Calculated properties

Crystal; Space group; Theory; Result
Rh5RuZr6; Cmmm, #65; r²SCAN; "plasma energy ħω_p 5.04 eV; root mean square (RMS) electron velocity on the Fermi surface 4.54 ×10⁵ m/s; electrical resistivity times electron MFP 9.33 ×10⁻¹⁶ Ω m²; smallest intraband plasma frequency 4.81 eV; ħω_p (max) 5.25 eV; product of bulk resistivity and mean free path (ρ0λ) along the optimal axis 8.61 ×10⁻¹⁶ Ω m²"
F8Na3Re; I4/mmm, #139; r²SCAN; hole effective mass along the c axis 47 m₀
AuSe3SnY; Pnma, #62; r2SCAN+rVV10; "principal component of the electric field gradient at the yttrium site 4.79 ×10²¹ V/m²; electric field gradient asymmetry η at the yttrium nucleus 0.01; principal component of the electric field gradient at the tin site 9.55 ×10²¹ V/m²; electric field gradient asymmetry η at the tin nucleus 0.88"
Ni6Pt5; P1, #1; r²SCAN; "average Bader volume of Ni 10.3 Å^3; average Bader volume of Pt 16.3 Å^3"